First-principles data

Task: estimate the HSE result for CGePb4 (Cm).
Answer: lowest Γ-point phonon frequency excluding acoustic modes (imaginary reported as negative) 21.46 cm-1

Task: estimate the rSCAN result for AuNb6Ni (Pm-3).
Answer: V/N 17.0 Å3/atom

Task: estimate the GGA-PBEsol result for Al2As5B2In (R3m) ([11-20]–[0001] shear strain: +1.12%) (remark: without LO-TO splitting).
Answer: ω_max(Γ) 624 cm-1

Task: estimate the PET-OMAD-S (machine-learned potential) result for Ti2Rh (I4/mmm) (-3.6% biaxial strain in the (001) plane).
Answer: strain energy Es 25.84 meV per atom and average in-plane stress (σxx + σyy)/2 (tensile > 0) -7.279 GPa

Task: estimate the r2SCAN+SOC result for AuCa2Cu3 (Cm) (with the lattice vectors of Ca2AuZn3).
Answer: computed band gap 0.00 eV

Q: What does GGA-PBEsol give for Li3PSe3Te (Cm) ((100) biaxial strain, ε∥ = +1.5%, ε⊥ = 0)?
A: The computed band gap is 1.39 eV.

Task: estimate the r²SCAN result for AsMg4P7Sr (P1).
Answer: mass density 3.018 g/cm³, average distance from each atom to its closest neighbor 2.380 angstrom, cell length a 6.561 angstrom, unit-cell edge length b 6.636 angstrom, unit cell dimension c 7.295 angstrom and average distance between Sr and its 6 nearest neighbours 2.962 angstrom

Task: estimate the PET-OMat-S (machine-learned potential) result for Cu2MnPt (I4/mmm) (uniaxial strain ε = +4.5% along [110]).
Answer: lowest Γ-point phonon frequency excluding acoustic modes (imaginary reported as negative) 137.2 cm-1

Q: What does r2SCAN+D3(BJ) give for PtSe3TaTe (Cm)?
A: The smallest first-neighbour distance of tantalum is 2.447 angstrom and the longest Ta–X distance (X = first-shell neighbor) is 3.083 angstrom.

Task: estimate the r²SCAN result for Zr2PdSi2 (Immm).
Answer: lowest Γ-point phonon frequency excluding acoustic modes (imaginary reported as negative) 137.1 cm-1

Task: estimate the HSE06+BSE result for HfO4Zr (Pmmn).
Answer: index of refraction n at a wavelength of 589 nm accounting for electron-hole attraction 2.305

Q: What does r²SCAN give for Al2Se5 (I4/m) (-1% uniaxial strain along [100])?
A: The lowest Γ-point phonon frequency excluding acoustic modes (imaginary reported as negative) is 93.45 cm-1, the average electronic part of the relative permittivity is 8.295 and the long-wavelength refractive index n∞ averaged over polarisation directions is 2.880.

Q: What does r2SCAN+D4 give for CsInO4RbTl (P2/m)?
A: The V/N is 16.8 Å3/atom.

Task: estimate the r2SCAN+D3(BJ) result for F5Se2Si (C2/m) ([100]–[010] shear strain: +0.75%) (remark: without LO-TO splitting).
Answer: ω_max(Γ) 829 cm-1

Task: estimate the DFT-LDA result for HgPt4 (R-3m).
Answer: V/N 15.5 Å3/atom

Q: What does SevenNet-l3i5+D3(BJ) (machine-learned potential) give for Cl4Zr (I-42m) (under an applied pressure of 8 GPa) (remark: without LO-TO splitting)?
A: The ω_max(Γ) is 431 cm-1.